crystal; system; theory; remark; result
gas-phase reaction Zr(N(CH3)2)4 + Si(OH)(NH2)3 → Zr(OSi(NH2)3)(N(CH3)2)3 + HN(CH3)2; "second reactant: a molecular model of a silanol on nitride; surface modeled: silicon nitride"; ωB97X-D3(BJ); the new group bends back onto the metal, which a surface may not allow; "Zr-O distance (new bond in the first product) 2.04 Å; Zr-O Mayer bond order (new bond in the first product) 0.77; Hirshfeld charge on the Zr in the first product 0.69 e"
third intermediate in the aqueous cleavage of the Zr-O bond of Zr(OH)3-OSi(OH)3 (a cluster model of a silicate of Zr) by HF2⁻; "3 further explicit waters, etchant at 1 mol/L, a path on which the metal first binds the new group; at this point: with the bond whole and a new group other than water on the metal"; B3LYP-D4/C-PCM; -; Zr-O distance (bond to the leaving group) 2.336 Å
transition state in the aqueous cleavage of the Zr-O bond of Zr(OH)2F-OZr(OH)3 (a cluster model of ZrO2) by OH⁻; "3 further explicit waters, etchant at 1 mol/L, hydrolysis; at this point: Zr-O breaks"; B3LYP-D4/C-PCM; -; "Zr-O distance (bond to the leaving group) 3.044 Å; magnitude of the imaginary frequency 110 cm-1"
first intermediate in the aqueous cleavage of the Zr-O bond of Zr(OH)3-OZr(OH)3 (a cluster model of ZrO2) by HF2⁻ with NH4⁺; "3 further explicit waters, etchant at 1 mol/L, its parts already together, a path on which the metal first binds the new group; at this point: with the bond whole and a new group other than water on the metal"; B3LYP-D4/C-PCM; -; "Zr-O distance (bond to the leaving group) 1.995 Å; Zr-F distance (new bond) 2.049 Å; angle between the new bond and the bond to the leaving group 93 degrees"
the second transition state in the aqueous cleavage of the Zr-O bond of ZrF3-OZr(OH)3 (a cluster model of ZrO2) by HCl; "3 further explicit waters, etchant at 1 mol/L, its parts already together, a path on which the metal first binds the new group; at this point: Zr-O breaks"; B3LYP-D4/C-PCM; -; "Zr-O distance (bond to the leaving group) 3.219 Å; magnitude of the imaginary frequency 74 cm-1"
gaseous ZrOF2⁻; doublet, anion of: difluorooxozirconium; ωB97X-D3(BJ); -; "Zr-O distance 1.775 Å; Zr-F distance (center to ligand) 1.990 Å; F-Zr-F angle 114 degrees; F-Zr-O angle 112 degrees"
the first transition state in the aqueous cleavage of the Zr-O bond of Zr(OH)3-OSi(OH)3 (a cluster model of a silicate of Zr) by HF2⁻; "3 further explicit waters, etchant at 1 mol/L, a path on which the metal first binds the new group; at this point: Zr-F forms"; B3LYP-D4/C-PCM; -; "Zr-O distance (bond to the leaving group) 2.039 Å; magnitude of the imaginary frequency 84 cm-1; Zr-F distance (forming bond) 2.861 Å; angle between the forming bond and the bond to the leaving group 75 degrees"
fourth transition state in the aqueous cleavage of the Zr-O bond of Zr(OH)2F-OZr(OH)3 (a cluster model of ZrO2) by HF with H3O⁺; "3 further explicit waters, etchant at 1 mol/L, its parts already together, a path on which the metal first binds the new group; at this point: Zr-O breaks"; B3LYP-D4/C-PCM; -; "Zr-O distance (bond to the leaving group) 3.098 Å; magnitude of the imaginary frequency 113 cm-1"